{"compound": "LiNaSe", "space_group": "F-43m", "method": "DFT-PBEsol", "low-frequency dielectric constant": 8}